Computed values

| Crystal | Space group | Functional | Result |
|---|---|---|---|
| Mg3CuAu2 | Cmmm | DFT-r2SCAN | interband part of Im ε(ω) at a photon energy of 0.5 eV 55; interband part of Im ε(ω) at a photon energy of 0.75 eV 27; interband part of Im ε(ω) at a photon energy of 1 eV 25; interband part of Im ε(ω) at a photon energy of 1.25 eV 29; interband part of Im ε(ω) at a photon energy of 1.5 eV 27; interband part of Im ε(ω) at a photon energy of 2 eV 13 |
| Sr2LaBiO6 | P21/c | DFT-r2SCAN | zz component of the Sr electric-field-gradient tensor in its principal axis system -5.74 ×10²¹ V/m²; strontium electric field gradient (EFG) asymmetry parameter 0.38; Sr NQCC (absolute value) 42.3 MHz; Sr NQR frequency ν_NQR (highest line) 6.97 MHz; zz component of the La electric-field-gradient tensor in its principal axis system 4.58 ×10²¹ V/m²; lanthanum electric field gradient (EFG) asymmetry parameter 0.87 |